Simulation summary

We ran HSE06 on Cs2KMoBr3F3 (Fmm2) (remark: doubtful: the cell and its end members may not have kept one structure) and found that its energy of mixing from Cs2KMoBr6 and Cs2KMoF6 in the Fm-3m structure is 48.85 meV/atom.
When Cs2KMoBrF5 (I4mm, #107) is calculated with PBEsol (remark: doubtful: the cell and its end members may not have kept one structure), the energy of mixing from Cs2KMoBr6 and Cs2KMoF6 in the Fm-3m structure is 35.03 meV/atom.